Computed values

| Crystal | Case | Method | Remark | Initial-state σ(ΔE<sub>B</sub>) of Ga 1s across atoms [eV] | Minimum initial-state ΔBE(Ga 1s) referenced to the average BE [eV] | Highest initial-state Ga 1s binding energy minus the mean for the same atoms [eV] |
|---|---|---|---|---|---|---|
| amorphous phase of In-Ga-Zn-O with 4:1:1 cation stoichiometry | 12 Ga atoms, quenched structure 3, no defects | r2SCAN | not checked against measurements; a learned potential made the glass | 0.13 | -0.19 | 0.25 |